When a (010) slab of double perovskite IrLa2NaO6 (top layer O, then O and La, from the bulk band edges) is calculated with DFT-r2SCAN, the electron affinity is 4.10 eV.
We ran DFT-HSE06 on a (10-10) slab of BaFe4O7 (P6_3/m, no. 176) (top layer BaFe2O4, then Fe4O6, from the bulk band edges) and found that its ionization potential is 6.16 eV.
When a (0001) slab of C14 MgZn2 (top layer 3 Zn, then Mg and, on the other side, top layer Mg, then Zn) is calculated with DFT-r2SCAN, the mean surface energy is 1.01 J/m² and the mean tensile surface stress averaged over directions is 2.0 N/m.
When a (101) slab of S4Sb2Yb (Pnma, no. 62) (top layer S, then Sb) is calculated with DFT-r2SCAN, the outer atoms move out from slab middle (S) is 0.31 Å.
We ran r2SCAN+rVV10 on a (11-1) slab of Bi2O2Se (C2/c, no. 15) (top layer Se, then BiO) and found that its calculated gap at face is 1.27 eV.
We ran DFT-HSE06 on the (01-11) surface of trigonal Se (P3121) (ending in half a plane of Se over Se and Se, from the bulk band edges) and found that its ionization potential is 5.42 eV. In the lab, Se (P3121) shows an ionisation energy of 6 eV (photoemission threshold).
We ran DFT-HSE06 on a missing zirconium atom (v_Zr) in monoclinic O2Zr (remark: v_Zr can rearrange into a lower defect; shallow levels aren't counted) and found that its lowest stable charge is -4 e.
When a (111) slab of inverse perovskite Ba3OPb (Pm-3m, no. 221) (top layer O, then Ba3Pb) is calculated with r2SCAN+rVV10, the work function is 2.90 eV.
When a (001) slab of As2CaCo2 (I4/mmm, no. 139) (top layer As, then 2 Co and, on the other side, top layer Ca, then As) is calculated with DFT-r2SCAN, the mean surface energy is 0.89 J/m² and the mean tensile surface stress averaged over directions is 1.0 N/m.
When Al on Ga's site next to interstitial Li in β-Ga2O3 (C2/m) is calculated with DFT-HSE06, the binding energy (positive if they attract) (Fermi level at the host's own trapped hole's level) is 0.00 eV, the binding energy (positive if they attract) (Fermi level at mid-gap) is 0.00 eV, the binding energy (positive if they attract) (Fermi level at the conduction band's bottom) is 0.00 eV and the binding energy (positive if they attract) (between neutral defects) is 0.00 eV.
When the (001) surface of Li2Sr3 (P42/mnm) (ending in 2 Sr over Li) is calculated with DFT-r2SCAN, the work function is 2.56 eV.
We ran r2SCAN+rVV10 with HSE06 band edges on chromium on the tin site (Cr_Sn) in I4O12Sn (P-1, no. 2) (in equilibrium with the host's decomposition products) and found that its formation energy with Fermi level at valence band top (charge +3) is -0.75 eV, its formation energy with Fermi level at valence band top (charge +2) is -1.18 eV, its formation energy with Fermi level at valence band top (charge +1) is -0.54 eV, its formation energy with Fermi level at valence band top (charge 0) is 0.58 eV, its formation energy with Fermi level at valence band top (charge -1) is 2.20 eV and its formation energy with Fermi level at valence band top (charge -3) is 10.14 eV.
We ran r2SCAN with HSE06 band edges on a zinc-on-cadmium antisite (Zn_Cd) in CdO4Zn3 (Pmn2_1, no. 31) (at the allowed chemical potentials that minimize its formation energy) (remark: Its formation energy is below zero at every Fermi level, so either the crystal takes up this defect in bulk, or a competing phase that would limit it isn't listed) and found that its formation energy with Fermi level in mid gap is -0.11 eV.
When a magnesium-on-zinc antisite (Mg_Zn) in Mg2S2SeZn (Cmc2_1, no. 36) (at the allowed chemical potentials that minimize its formation energy) is calculated with r2SCAN with HSE06 band edges, the formation energy with Fermi level in mid gap is -0.09 eV.
When a (001) slab of O2Te (C2, no. 5) (top layer a half layer of O, then O and Te, from the bulk band edges) is calculated with DFT-r2SCAN, the ionization potential is 5.82 eV.
We ran r2SCAN+rVV10 on anti-Ruddlesden–Popper Bi2Ca4O and found that its formation energy is -1.76 eV/atom.
We ran DD-RSH-CAM on a missing oxygen atom (v_O) in kyanite (Al2O5Si) (Wyckoff position 2i (0.44, 0.72, 0.94)) (remark: further charges may be stable) and found that its emission width at 300 K (electron capture at charge +1) is 0.96 eV.
We ran DFT-HSE06 on Bi2Ge2Te5 (P-3m1, no. 164) and found that its calculated layer band gap is 0.70 eV.
We ran DFT-HSE06 on interstitial O in Zn2SnO4 (P4122) and found that its transition level above valence band (+1/0) is 0.92 eV, its transition level below conduction band (+1/0) is 2.39 eV, its transition level above valence band (0/-2) is 3.12 eV and its transition level below conduction band (0/-2) is 0.20 eV.
We ran r2SCAN with HSE06 band edges on a missing zinc atom (v_Zn) in cation-ordered wurtzite N4WZn3 (Wyckoff position 2a (0, 0.17, 0)) (remark: further charges may be stable) and found that its transition level above valence band (-1/-2) is 0.76 eV and its transition level below conduction band (-1/-2) is 3.08 eV.
When the (010) surface of Rb2LiVCl6 (C2/m) (ending in 2 Cl over Rb2LiVCl2) is calculated with r2SCAN+U, the moment within spheres of topmost atoms (V) is 1.73 μB.
When Pb2CdO2I2 (C2/m) is calculated with r2SCAN+rVV10, the exfoliation energy is 22.0 meV/Å², the exfoliation energy is 79 meV/atom, the layer ionisation energy is 5.89 eV and the layer electron affinity is 2.93 eV.
We ran r2SCAN+rVV10 with HSE06 band edges on a tellurium-on-cadmium antisite (Te_Cd) in Cd3Te4Zn (P-43m, no. 215) (remark: further charges may be stable) and found that its zero phonon line (electron capture at charge +1) is 1.24 eV, its relaxation energy (electron capture at charge +1) is 0.46 eV, its mean phonon energy (electron capture at charge +1) is 13 meV, its classical barrier to nonradiative capture (electron capture at charge +1) is 0.33 eV, its emission peak if radiative (electron capture at charge +1) is 0.78 eV and its emission width at 300 K (electron capture at charge +1) is 0.37 eV.
We ran DFT-HSE06 on W on Si's site in HfSiO4 (I41/amd) and found that its emission width at 300 K (electron capture at charge +2) is 0.86 eV.